First-principles data

Bi3InAg2 (space group Amm2, orthorhombic), under biaxial strain of +0.5% in the (001) plane by PET-OMat-S (machine-learned potential) (remark: doubtful: it relaxed to a cell whose proportions differ from the given one's by over 8%) -> energy relative to the unstrained cell 0.482 meV/atom, mean in-plane stress, positive in tension 0.540 GPa
Au3Ti (space group Pmmn, orthorhombic) by PBEsol -> formation energy -0.37 eV/atom
AlCo2Ta2As (space group Pmn2_1, orthorhombic) by PBEsol -> volume 15.2 Å³/atom
SnMn2ZnO6 (space group R3, rhombohedral), magnetic ordering: ferromagnetic by PBEsol -> bulk modulus 177 GPa
Cr4NiGaC2 (space group P-6m2), +1.5% uniaxial strain along [11-20] by r²SCAN (remark: doubtful: two programs disagree under PBEsol) -> extinction coefficient at 589 nm 3.850
Sn2Ga3IrScY2 (space group Amm2, orthorhombic) by vdW-DF -> calculated band gap 0.00 eV
InAu5 (space group P4/mmm, tetragonal) by HSE06 -> calculated band gap 0.00 eV
AsAl4B3N8 (space group P3m1, trigonal) by r2SCAN+D3(BJ) -> density 2.602 g/cm³, mean distance to the nearest neighbour 1.706 Å, lattice constant a 2.900 Å, lattice constant c 28.69 Å, mean distance from the As site to its 3 nearest neighbours 1.923 Å
GaMnAg2Se4 (space group Aem2, orthorhombic) by TM (remark: doubtful: it includes the strain energy of another functional's geometry) -> energy relative to the I-4 order 17.56 meV/atom
Fe7Ni3 (space group C2/m), +1% uniaxial strain along [001] by BEEF-vdW -> net magnetic moment 1.91 μB/atom; vs experiment: unstrained Fe0.7Ni0.3 (alloy): saturation moment per atom 2.272 μB (2 K, mean moment, mainly bcc with minor fcc before annealing)
In4AlP3Bi2 (space group I-4m2, tetragonal) by vdW-DF2 -> bulk modulus 36 GPa
SnAg2Mg (space group P4/mmm, tetragonal) by r²SCAN -> formation energy -0.07 eV/atom
PtZr3S4Te4 (space group P2/m, monoclinic) by rev-vdW-DF2 -> formation energy -0.93 eV/atom
AgNCO (space group R3m, rhombohedral) by PBEsol -> volume 14.6 Å³/atom
Sc2GeO4 (space group Fd-3m, cubic), under an applied pressure of 16 GPa by LAK -> calculated band gap 1.90 eV
C6H6Se4 (space group P2_1, monoclinic), under an applied pressure of 1.5 GPa by HSE06+D3 -> calculated band gap 1.53 eV
rutile tin(IV) oxide, +0.8% strain applied along the [110] axis by PBEsol -> energy relative to the unstrained cell 0.709 meV/atom, uniaxial stress, positive in tension 2.615 GPa
Sc2GeSe4 (space group C2/m, monoclinic) by LDA (remark: doubtful: it includes the strain energy of another functional's geometry) -> formation energy -1.25 eV/atom
Sn (elemental tin) (space group Cmcm, orthorhombic), biaxially strained by +3% in the (001) plane, cell otherwise fixed by r2SCAN+D3(BJ) -> energy relative to the unstrained cell 19.85 meV/atom, mean in-plane stress, positive in tension 2.600 GPa
Al3Cu3Ru (space group R3m, rhombohedral), -1% strain applied along the [11-20] axis by HISS -> density of states within about 0.2 eV of the Fermi level 0.332 states/eV per atom, energy relative to the unstrained cell 0.856 meV/atom, uniaxial stress, positive in tension -1.819 GPa
K4NiPtSe4 (space group Cm) by SevenNet-l3i5 (machine-learned potential) -> lowest optical phonon at the zone centre (negative if imaginary) 18.40 cm⁻¹
ThNa2Sb2 (space group P-3m1, trigonal), shear strain of +0.75% between the [1-100] and [11-20] directions by PBEsol (remark: doubtful) -> mean electron effective mass 0.50 m_e
LaCu3Al2 (space group P6/mmm) by PET-MAD-S 1.6 (machine-learned potential) -> shear modulus (Hill average) 45.80 GPa, Young's modulus (Hill average) 118.5 GPa, elastic constant C11 134.8 GPa, elastic constant C12 63.63 GPa, elastic constant C13 75.02 GPa, elastic constant C33 172.0 GPa
InAl4P4N (space group Imm2) by PBEsol -> shear modulus (Hill average) 46.41 GPa, Young's modulus (Hill average) 119.7 GPa, Poisson's ratio (Hill average) 0.289, Vickers hardness (empirical estimate) 7.008 GPa, longitudinal speed of sound in a polycrystal 7.056 km/s